Computed values

- rhombohedral NaCaTeI (R3m, no. 160): PBEsol static dielectric constant κ 9.6
- rhombohedral Ti2NSb (R3m, no. 160): r2SCAN atomic volume 14.5 Å^3/atom
- trigonal PbGe3Si8 (P3m1, no. 156): HSE06 (remark: doubtful: it includes the strain energy of another functional's geometry) heat of formation 0.13 eV/atom
- monoclinic MgB2SeS3 (Cm, no. 8), under biaxial strain of +2.25% in the (100) plane: LDA strain energy per atom 6.095 meV/atom, average in-plane normal stress (+ tensile, − compressive) 2.599 GPa
- orthorhombic TiW2Sn (Ama2, no. 40): HSE06 average DOS within approximately ±0.2 eV of the Fermi level 0.192 states/eV per atom
- monoclinic In4As2NP (Cm, no. 8): r2SCANh theoretical minimum direct band gap 0.196 eV
- tetragonal WPd3 (I4/mmm, no. 139), P = 5 GPa: HSE06 atomic volume 14.4 Å^3/atom
- Ca2Zn3STe4 (R3m): MACE-MPA-0 (machine-learned potential) lowest zone-center optical phonon frequency (negative if imaginary) 21.85 1/cm